Calculated properties

bare GaN(10-10) following hydrogen adsorption, 2.0 × 10¹⁴ cm⁻² H added, cell area 0.99 nm²; HSE06//r2SCAN+rVV10; highest occupied level of the slab's upper half (relative to vacuum): -6.28 eV; lowest unoccupied level of the slab's upper half (relative to vacuum): -3.38 eV
initially bare Ge(100), with buckled dimers (p(2×2)), after adsorbing 6.3 S per nm², 1.28 nm² cell; HSE06//r2SCAN+rVV10 (remark: a rebuilt layer, which a real surface needn't reach; r2SCAN+rVV10 missed its lab check on level shifts); highest occupied level of the slab's upper half (relative to vacuum): -5.75 eV; lowest unoccupied level of the slab's upper half (relative to vacuum): -4.95 eV
HCl/hydroxylated Y₂O₃(111) (bixbyite, 1.0 HCl per nm² adsorbed on a surface with 3.1 bridging OH per nm²), cell area 1.94 nm²; HSE06//r2SCAN+rVV10 (remark: a rebuilt layer, which a real surface needn't reach); highest occupied level of the slab's upper half (relative to vacuum): -6.16 eV; lowest unoccupied level of the slab's upper half (relative to vacuum): -1.13 eV
SiO₂(0001) α-quartz slab, initially clean with siloxane termination, following replacement of oxygen by chlorine (4.9 O nm⁻², 2 Cl for each), cell area 1.44 nm²; r2SCAN+rVV10 (remark: a rebuilt layer, which a real surface needn't reach); highest occupied level of the slab's upper half (relative to vacuum): -8.35 eV; lowest unoccupied level of the slab's upper half (relative to vacuum): -1.58 eV
4H-SiC(000-1) with one H on each top C atom, after adsorbing 4.1 H per nm², cell area 0.98 nm²; r2SCAN+rVV10 (remark: a rebuilt layer, which a real surface needn't reach; on the hexagonally stacked one of this polytype's two terraces; this method missed its lab check on level shifts); highest occupied level of the slab's upper half (relative to vacuum): -4.57 eV; lowest unoccupied level of the slab's upper half (relative to vacuum): -1.63 eV